First-principles data

HSE06 predicts that O on C's site next to P on Si's site in 4H-SiC (space group P63mc) (4H polytype, charge +2, spin 1/2, on the hexagonal site of C and the quasi-cubic site of Si, about Cs symmetry, nucleus: Si with 4 C at 1.87 to 1.91 Å, 2.91 Å from the atom with the most spin) (remark: the isotropic part lacks core polarization) has a Si-29 contact hyperfine constant of -33.5 MHz and an anisotropic HF interaction constant b for ²⁹Si (defined by A∥ = a + 2b) of -4.05 MHz. r2SCAN on HSE06 geometries gives the Zn_Si-In_Si complex in diamond cubic silicon (space group Fd-3m, No. 227) (charge 0, spin 1/2, about Cs symmetry, nucleus: Si with 3 Si at 2.33 to 2.37 Å and 1 Zn at 2.38 Å, with the most spin, mean of 2 alike) (remark: the cell is far too small for this state; the isotropic part lacks core polarization) a Si-29 contact hyperfine constant of -32.0 MHz and an anisotropic HF interaction constant b for ²⁹Si (defined by A∥ = a + 2b) of -12.5 MHz. r2SCAN on HSE06 geometries gives the Sn_Si-C_Si complex in alpha-quartz silica (charge +1, spin 1/2, about C1 symmetry, nucleus: Si with 4 O at 1.60 to 1.67 Å, 1.67 Å from the atom with the most spin) (remark: the isotropic part lacks core polarization) a Si-29 contact hyperfine constant of 40.9 MHz and an anisotropic HF interaction constant b for ²⁹Si (defined by A∥ = a + 2b) of -0.79 MHz.